Computed values

* Hf1 Mg4 O12 Ti2 Zr1 in #146: TPSS (remark: doubtful: it includes the strain energy of another functional's geometry) ΔH_mix relative to Mg2ZrTiO6 (R3) and Mg2HfTiO6 (R3) 0.473 meV/atom